First-principles data

r2SCAN predicts that orthorhombic SbO5As (P2_12_12_1) has a clamped-ion dielectric permittivity ε(∞) of 3.13, an ionic permittivity of 4.28, a RI of 1.77, a n_max − n_min of 0.055, a below-gap reflectance of 0.077 and an electronic polarizability volume of 9.89 Å³ per formula unit. HSE06 with spin–orbit coupling gives hexagonal Mg3LaAs3 (P6_3/mmc) a thermoelectric power of the undoped crystal at 600 K of -440 μV/K and a thermoelectric power of the undoped crystal at 900 K of -368 μV/K.